First-principles data

GGA-PBE predicts that Pd6Si2Ge (P-6) has a density of states within about 0.4 eV of the Fermi level of 0.214 states/eV per atom.
r²SCAN gives C substituting for N (site 3 of 3) in orthorhombic ordered Hf₀.₆Zr₀.₄N (Immm) (doped with 10% carbon) a density of states within about 0.4 eV of the Fermi level of 0.286 states/eV per atom.
LDA (VWN) predicts that cubic SrLi₃ (Fm3̄m) has a density of states within about 0.4 eV of the Fermi level of 0.806 states/eV per atom.
GGA-PBEsol predicts that I substituting for Se (site 2 of 4) in 4H-NbSe2 (P-6m2) (1 in 24) (remark: doubtful) has a density of states within about 0.4 eV of the Fermi level of 0.682 states/eV per atom.
GGA-PBE gives Zn substituting for Al in hexagonal Ti₂AlN (P6₃/mmc) (doped with 12.5% zinc) a density of states within about 0.4 eV of the Fermi level of 0.453 states/eV per atom.
GGA-PBE predicts that C substituting for N (site 2 of 3) in monoclinic Ga₂Al₂N₃As (Pm) (doped with 8.33% carbon) has a density of states within about 0.4 eV of the Fermi level of 0.058 states/eV per atom.
WC predicts that monoclinic MgScZr₆Si₈ (C2) has a density of states within about 0.4 eV of the Fermi level of 0.415 states/eV per atom and an energy of mixing from ScZr3Si4 and MgZr3Si4 in the Imm2 structure of 7.306 meV/atom.
GGA-PBE predicts that ζ′-Au₅Sn (remark: doubtful) has a density of states within about 0.4 eV of the Fermi level of 0.269 states/eV per atom.
GGA-PBE predicts that Fe3Ni5B4 (Pm) has a density of states within about 0.4 eV of the Fermi level of 0.740 states/eV per atom, a spin polarisation near the Fermi level of -33.91 %, a largest spin moment on one atom of 2.017 μB and an energy of mixing from Ni2B and Fe2B in the I4/mcm structure of 50.84 meV/atom.
GGA-PBEsol predicts that tetragonal Nb₃Sb (P4₂/mmc) (biaxially strained by -2.4% in the (001) plane) has a density of states within about 0.4 eV of the Fermi level of 0.549 states/eV per atom.
r²SCAN predicts that a neutral H interstitial in Hf2Ta3C5 (C2/m) (30-atom cell) has a density of states within about 0.4 eV of the Fermi level of 0.227 states/eV per atom.
GGA-PBEsol gives monoclinic PtPd₂NiGe₄ (Pm) a density of states within about 0.4 eV of the Fermi level of 0.294 states/eV per atom.